otherwise bare amorphous HfO$_2$ slab carrying 15.1 adsorbed HCl per nm², 1.20 nm^2 surface supercell by HSE06//r²SCAN+rVV10 (remark: a rebuilt layer, which a real surface needn't reach; one patch of a glass that a learned potential made) -> valence band edge of the top half of the slab, referenced to the vacuum level -8.57 eV, local LUMO energy in the slab's upper half (vacuum level as zero) -3.43 eV
gaseous AsH2(vinyl), name: vinylarsine by ωB97X-D3(BJ) -> zero-point energy 1.594 eV, lowest harmonic vibrational wavenumber 132 cm^-1, maximum harmonic wavenumber ν̃_max 3230 cm^-1
an isolated pair of neutral Fe and Sn atoms, lowest electronic state found, spin-unrestricted by scalar-relativistic Hartree-Fock (remark: unlike r2SCAN's) -> N$_α$ − N$_β$ at R = 1.5 Å 6, N$_α$ − N$_β$ at R = 1.6 Å 6
amorphous Al$_2$O$_3$ film surface with an areal OH density of 7.2/nm², reaction O-H* + WCl5 → O-WCl4* + HCl at a full inhibitor layer of acetylacetone (enol) (bound by Hacac + OH* → C5H7O2* + H2O; 3.6 per nm²), less one molecule per cell,, 1.11 nm² surface unit cell, gas-phase pressure of 10 Pa by transition-state theory on optB88-vdW//r²SCAN+rVV10 (remark: not checked against measurements; a product has no bond to the surface, and might desorb; a surface atom is drawn up, over an unknown barrier; from a constrained structure, not a true saddle; one patch of a glass that a learned potential made; the slab has a lower form; the top may be a constrained point on the way into the layer; with estimated vibrations) -> common logarithm of the net per-site reaction rate in s⁻¹ at 250 °C, competition from other reactions ignored 3.7, common logarithm of the net per-site reaction rate in s⁻¹ at 400 °C, competition from other reactions ignored 2.8, common logarithm of the net per-site reaction rate in s⁻¹ at 550 °C, competition from other reactions ignored 2.1
2H-MoSe2 (P63/mmc) with Br on 6.25% of the Se sites (2.0×10²¹ cm⁻³), bulk layered crystal, periodic array of neutral dopants, at the undoped r2SCAN+rVV10 lattice, no spin-orbit coupling by r²SCAN on r²SCAN+rVV10 geometries (remark: not checked against measurements) -> calculated undoped band-gap energy E$_{g0}$ 0.998 eV
amorphous InGaZnO$_4$, O atom (bonded to 1 In, 1 Ga and 1 Zn; 3.04 Å from the defect) at interstitial H (charge -1; as a hydroxyl; nearest metals Zn at 2.3 Å, Ga at 2.5 Å, Zn at 2.8 Å, Ga at 2.9 Å and Ga at 3.2 Å) by LAK on r²SCAN geometries (remark: such values missed their lab check; a learned potential made the glass; it may ionize in a larger cell; metals trap two of the electrons, and in HSE06 such forms are almost never as stable as charge +1; includes a lasting rearrangement of the glass) -> nuclear quadrupole coupling constant C_Q of ¹⁷O 5.01 MHz
zinc-blende GeSi (F-43m), Re on Ge's site, ordered model, charge -1 by r²SCAN -> on-site IFC of Re (isotropic) 22.6 eV/Å²
amorphous SiO2 with 4.1 OH per nm², reaction O-H* + HfCl4 → O-HfCl3* + HCl at a full inhibitor layer of bis(dimethylamino)dimethylsilane (bound by SiMe2(NMe2)2 + H* → SiC4H12N* + C2H7N; 2.1 per nm²), less one molecule per cell,, 1.45 nm² cell by ωB97M-V//r²SCAN+rVV10 (remark: not checked against measurements; an unconfirmed saddle; one patch of a glass that a learned potential made; the reference layer relaxed to a lower form; the slab has a lower form) -> E$_{TS}$ relative to the separated reactants -0.67 eV, E$_{TS}$ − E$_{IS}$, with the adsorbed state as initial state (IS) 0.73 eV, shift of the transition-state energy by the inhibitor, inhibited less uninhibited surface, each at its best site 0.04 eV